{"compound": "Hf2Fe2Ir4CoNi3Ga4", "space_group": "Fmm2", "method": "BEEF-vdW", "magnetic moment per atom [μB per atom]": 0.36}
{"compound": "GaSF", "space_group": "P3m1", "method": "HISS", "calculated E_g^dir [eV]": 5.177}